DFT results

We ran DFT (PBEsol) on AuCaN (space group P4$_{2}$/mmc) and found that its formation energy per atom is -0.5 eV atom⁻¹.

When AsPTe$_{3}$ (space group Cm) is calculated with r2SCAN+D3(BJ), the density ρ is 5.743 g/cm^3, the ⟨d$_{NN}$⟩ is 2.634 Å, the a-axis lattice constant is 14.51 Å, the unit-cell edge length b is 3.939 Å, the lattice parameter c is 9.911 Å and the cell angle beta (conventional cell) is 93.93 deg.

When PdV$_{2}$C (space group R3m) is calculated with r2SCAN meta-GGA, the density ρ is 7.803 g/cm^3, the ⟨d$_{NN}$⟩ is 2.176 Å, the a-axis lattice constant is 2.882 Å, the lattice parameter c is 19.55 Å and the average Pd-site bond length (12 nearest neighbors) is 2.800 Å.

When W$_{2}$Nb$_{2}$C$_{3}$ (space group R3m) is calculated with PET-OMAD-S (machine-learned potential) (remark: without LO-TO splitting), the top zone-centre optical mode is 706 1/cm.

When Rh2ZnIn (space group P4/mmm) is calculated with HSE06 hybrid DFT, the electronic density of states near the Fermi level (within about 0.2 eV) is 0.265 states/eV per atom and the average Fermi velocity is 7.584 10⁵ m/s.

When AlZnCa (space group C2/m) is calculated with PET-MAD-S 1.6 (machine-learned potential), the formation energy per atom is -0.3 eV atom⁻¹.

When 2H-WS$_{2}$ (+2% biaxial strain in the (0001) plane) is calculated with rev-vdW-DF2, the E(ε) − E(0) is 12.28 meV atom⁻¹ and the half-trace of the in-plane stress tensor (compression negative) is 5.447 GPa.

We ran r2SCAN+rVV10 on Si$_{2}$S$_{3}$ (space group R$\bar{3}$m) and found that its electronic density of states near the Fermi level (within about 0.2 eV) is 0.167 states/eV per atom.

We ran TM on Ru$_{5}$Ta (space group Amm2) and found that its electronic density of states near the Fermi level (within about 0.4 eV) is 0.985 states/eV per atom.

We ran r2SCAN+D3(BJ) on Ba2Ta2O7 (space group Imma) and found that its mean atomic volume is 15 Å³ per atom.

When Cu$_{3}$Na$_{2}$KP$_{2}$ (space group R$\bar{3}$m) is calculated with r2SCAN meta-GGA, the formation energy per atom is -0.4 eV atom⁻¹.

We ran BEEF-vdW on PbTiZrN$_{2}$ (space group Cmcm) (on the lattice of ZrTiPbO2) and found that its electronic density of states near the Fermi level (within about 0.2 eV) is 0.426 states/eV per atom.

When VZnAgO$_{4}$ (space group I$\bar{4}$) is calculated with DFT (PBEsol), the lowest Γ-point phonon frequency excluding acoustic modes (imaginary reported as negative) is 57.62 1/cm, the average electronic part of the relative permittivity is 4.420, the n$_{∞}$ (orientational average) is 2.102 and the optical birefringence (extraordinary minus ordinary) is 0.131.

When ordered Ga$_{0.375}$Al$_{0.625}$ (space group Cmmm) is calculated with r2SCAN meta-GGA, the electron-phonon coupling strength λ is 0.662 and the electron mean free path at room temperature is 11.74 nm.

We ran evGW0@r2SCAN on ordered VI$_{0.25}$Br$_{1.75}$ (space group P3m1) (remark: not the ground state) and found that its calculated bandgap is 4.2 eV.

When CaGe (space group Cmcm) is calculated with DFT (PBEsol), the electronic density of states near the Fermi level (within about 0.2 eV) is 0.459 states/eV per atom.

When BiIrTe (space group Pca2$_{1}$) is calculated with r2SCAN meta-GGA, the mean atomic volume is 24 Å³ per atom.

We ran HISS on ordered In$_{0.5}$Ga$_{0.5}$Sb$_{0.5}$P$_{0.5}$ (space group Cm) and found that its alloy formation enthalpy from the Cm parent compounds InGaP$_{2}$ and InGaSb$_{2}$ is 54.01 meV atom⁻¹.

When Nb$_{2}$Ta$_{2}$CN (space group P3m1) (-1% biaxial strain in the (0001) plane) is calculated with PET-MAD-S 1.6 (machine-learned potential), the E(ε) − E(0) is 3.399 meV atom⁻¹ and the half-trace of the in-plane stress tensor (compression negative) is -3.900 GPa.

When Pd$_{5}$MgP (space group P4/mmm) is calculated with r2SCAN meta-GGA, the electronic density of states near the Fermi level (within about 0.2 eV) is 0.284 states/eV per atom.

When AgCuSc$_{2}$Se$_{4}$ (space group Cm) (at 3 GPa) is calculated with DFT (PBEsol), the mean atomic volume is 20 Å³ per atom.

We ran HSE06 hybrid DFT on Ag2ZnPbS4 (space group I-4) (-0.5% biaxial strain in the (001) plane) and found that its calculated bandgap is 0.8 eV.

We ran DFT (PBEsol) on Co$_{4}$AsP$_{3}$SeS$_{3}$ (space group R3) and found that its directionally averaged hole effective mass (harmonic mean) is 0.457 m₀, its polycrystalline shear modulus in the Voigt-Reuss-Hill approximation is 127.2 GPa, its VRH-averaged elastic modulus E is 304.4 GPa, its C$_{11}$ is 338.5 GPa, its C$_{12}$ is 84.63 GPa and its C$_{13}$ is 91.01 GPa.

We ran r2SCAN meta-GGA on Ni$_{2}$LaMgSb$_{2}$ (space group P$\bar{3}$m1) (on the lattice of MgLaNi2As2) (remark: without LO-TO splitting) and found that its top zone-centre optical mode is 339 1/cm.